With vdW-DF-C09, we obtain for CaCdZn2O4 (No. 38) (+1.5% (010) biaxial strain) a cell volume per atom of 15 Å³ per atom.

Calculations on NbMoAl6 (No. 65) with GGA-PBEsol yield an enthalpy of formation of -0.3 eV/atom.

With r²SCAN, we obtain for ScGeSe2I (No. 119) a calculated VBM–CBM gap of 1.1 eV.

With GGA-PBEsol, we obtain for GaAl3As4 (No. 38) (under uniaxial strain of +3% in the [100] direction) a lowest zone-centre optic mode frequency (negative when imaginary) of 62.60 cm^-1.